Within DD-r2SCANH with spin-orbit coupling, As₂GaLa (Cmc2₁) is found to have a theoretical E_gap of 0.94 eV.
BiRhTe (P2₁3) (temperature: 600, bands: hse06, doping: 19) was studied in r2SCAN's bands fitted to HSE06's (with spin-orbit coupling), where its bandgap of the input band structure (HSE06 with spin-orbit coupling, negative if the bands overlap) equals 0.27 eV.